According to TM, an Au-for-Fe substitution in spinel FeLu₂S₄ (1 out of 4) has a density of states within about 0.4 eV of the Fermi energy of 0.300 states/eV per atom, a degree of spin polarisation around EF of -74.65 %, a total spin magnetic moment of the cell of 12.99 μB and a maximum atom-resolved spin moment of 3.451 μB.

According to HSE06+D3(BJ), a sheet of In2SSe2 [C2/m] (1 layer) has a valence band maximum below the vacuum level of 6.7 eV.

According to vdW-DF-C09, Au₂RbAsS₄ [I222, no. 23] (remark: doubtful: it includes the strain energy of another functional's geometry) has a ΔHf of -0.3 eV per atom.

According to PET-OMAD-S (machine-learned potential), the (100) surface of HfZrZn4 [Immm] (6.4 Å film) has a surface energy of 1.7 J/m^2.

At the r2SCAN+D4 level, ordered CuI₀.₅Cl₀.₅ [P4̄m2, no. 115] (remark: doubtful: the cell and its end members may not have kept one structure) shows an alloy formation enthalpy from the F4̄3m parent compounds CuI and CuCl of 24.15 meV per atom.

According to DFT (PBEsol), a (101̄0) slab of BiSrK [P6₃/mmc, no. 194] (20.4 Å thick) has a surface energy of 0.8 J/m^2.

At the SevenNet-0 (machine-learned potential) level, AlCoIrMn [F4̄3m, no. 216] shows a ΔHf of -0.5 eV per atom.

According to HSE06 hybrid DFT, a (112̄0) slab of Au₃Sb₂ [R3̄m, no. 166] (7.9 Å thick) has a calculated Eg of 0.0 eV.

According to HSE06 hybrid DFT, a S-for-N substitution (next to 6 Ti) in Hf₂Ti₅C₂N₅ [P1̄, no. 2] (1 out of 10) has a density of states within about 0.4 eV of the Fermi energy of 0.255 states/eV per atom.

At the r2SCAN meta-GGA level, a (110) slab of rock-salt SnAs [Fm3̄m, no. 225] (8.1 Å thick) (remark: doubtful) shows a density of states within about 0.2 eV of the Fermi energy of 0.491 states/eV per atom.

At the WC level, a neutral F interstitial in Si7CGe6 [R3] (28-atom cell, from the pure elements) (remark: doubtful: it includes the strain energy of another functional's geometry) shows a ΔEf of -1.7 eV.

According to DFT (PBEsol), a Sc-for-Ta substitution in MoW₂Ta [P4/mmm, no. 123] (1 out of 8) has a ΔE_sub of 1.0 eV.